Calculated properties

With rev-vdW-DF2, we obtain for the band of the O-H stretch of OH bonded to Si (one mode per cell) at the reacting site after the step In-O-H* + HfCl4 → In-O-HfCl3* + HCl (earlier: InMe3 binds at O-H and loses Me as CH4, then H2O replaces the grafted group's Me with OH, releasing CH4 (twice)) on α-cristobalite SiO$_2$(101) surface with 4.9 single silanol groups per nm² (cell area 1.6 nm²) (remark: not checked against measurements; the product may have lower forms) an infrared intensity (per cell, field normal to the surface) of 12 km/mol.